Simulation summary

r²SCAN+rVV10 gives Tl2PdBr2Cl4 in I4/mmm (remark: doubtful: it includes the strain energy of another functional's geometry) a formation energy of -0.9 eV per atom.
HSE06 gives FeYF6(100) surface in C2/m (slab thickness = 10.5 Å) (remark: doubtful: it includes the strain energy of another functional's geometry) a surface energy of 0.9 J/m².
r²SCAN predicts that VTi2C(11-20) surface in P6_3/mmc (slab thickness = 5.9 Å) has a surface energy of 2.3 J/m².
HSE06 gives AuMn2C(11-20) surface in R-3m (slab thickness = 5.8 Å) a net magnetic moment of 1.7 μB per atom.
PET-OMat-S (machine-learned potential) predicts that Co substituting for Ru in YMnRuC2 in I-4m2 (1 in 5) has a substitution energy of -0.8 eV.
HSE06 predicts that GaMn6Ge in P-6m2 has a density of states within about 0.4 eV of the Fermi level of 0.399 states/eV per atom, a spin polarisation near the Fermi level of -33.68 % and a largest spin moment on one atom of 3.407 μB.
HSE03 gives a neutral Ag-site vacancy in Ag2PtRhBa8 in P2/m (24-site supercell) a density of states within about 0.4 eV of the Fermi level of 0.617 states/eV per atom.
v2-sregTM predicts that ScY3Mg2(101) surface in P4/mmm (slab thickness = 3.5 Å) has a work function of 3.2 eV.
r²SCAN predicts that Nb substituting for Ta in Ta2RhC in R-3m (1 in 14) has a density of states within about 0.4 eV of the Fermi level of 0.510 states/eV per atom.
r²SCAN gives Sn substituting for Ta in M'-YTaO4 in P2/c (1 in 4) a net spin moment of the cell of 1 μB and a largest spin moment on one atom of 0.284 μB.
PBEsol gives Ni3Pt(11-20) surface in R-3m (slab thickness = 6.5 Å) a density of states within about 0.2 eV of the Fermi level of 1.713 states/eV per atom, a spin polarisation near the Fermi level of -68.08 % and a largest spin moment on one atom of 0.826 μB.
LAK gives neutral interstitial Si in Si13C in Imm2 (28-site supercell) a theoretical gap between filled and empty levels of 0.000 eV.
PBEsol predicts that double perovskite CoCa2TeO6 has a lowest optical phonon at the zone centre (negative if imaginary) of 98.39 cm⁻¹.
PET-OMat-S (machine-learned potential) gives Ni2BaGe in P6_3/mmc (remark: without LO-TO splitting) a highest zone-center phonon frequency of 243 cm⁻¹.
PBEsol predicts that Al2Ga3As3PSb in C2 has a hole mass (harmonic mean over directions) of 0.149 m_e and an energy of mixing from Ga3Al2P4Sb and Ga3Al2As4Sb in the Imm2 structure of 3.351 meV/atom.
PBEsol predicts that a neutral Pd-on-Co antisite defect in Pd2Co in I4/mmm (27-site supercell) has a density of states within about 0.4 eV of the Fermi level of 1.086 states/eV per atom, a spin polarisation near the Fermi level of -59.15 %, a net spin moment of the cell of 22.96 μB and a largest spin moment on one atom of 2.074 μB.
HISS gives In3Te2(11-20) surface in R-3m (slab thickness = 4.3 Å) (remark: doubtful) a theoretical band gap of 0.3 eV.
r²SCAN predicts that TiZr2Si2(100) surface in P4/mbm (slab thickness = 6.8 Å) has a work function of 3.5 eV.
PBEsol predicts that Al3NiCu in Cmcm (remark: doubtful: the cell and its end members may not have kept one structure) has an energy of mixing from Ni2Al3 and Cu2Al3 in the I4/mmm structure of 23.85 meV/atom.
r²SCAN+SOC predicts that Au6Zr2Sc(100) surface in C2/m (slab thickness = 4.3 Å) has a theoretical band gap of 0.0 eV.
MACE-MPA-0 (machine-learned potential) predicts that Au3V in P6_3/mmc (remark: not the ground state) has a formation energy of 0.0 eV per atom.
optB86b-vdW predicts that N at the O position (site 2 of 3) in Sn3CdMg2O6 in P1 (1-in-12 replacement) has a net spin moment of the cell of 0.957 μB and a largest spin moment on one atom of 0.197 μB.
LDA predicts that Ga4Ca(100) surface in I4/mmm (slab thickness = 8.6 Å) (remark: doubtful: it includes the strain energy of another functional's geometry) has a surface energy of 0.9 J/m².
r²SCAN predicts that a neutral Ir-on-Pt antisite defect (next to 6 Ir, 2 Pt and 4 Ti) in Pt3Ir3Ti2 in Pmmm (32-site supercell) has a density of states within about 0.4 eV of the Fermi level of 0.435 states/eV per atom.